At the rev-vdW-DF2 level, the (111) surface of PtAl2 in Fm-3m (outer planes as cut: Al/Al/Pt/Al at depths of 0.0/1.7/2.6/3.4 Å) (remark: not checked against measurements) shows a workfunction of 4.5 eV.
According to scalar-relativistic r²SCAN, a pair of neutral Tc and Sn atoms in vacuum (lowest state identified, spin-unrestricted SCF) has a twice the total spin projection (2S_z) at 1.5 Å of 3, a twice the total spin projection (2S_z) at 1.6 Å of 3, a twice the total spin projection (2S_z) at 1.8 Å of 3 and a twice the total spin projection (2S_z) at 2 Å of 3.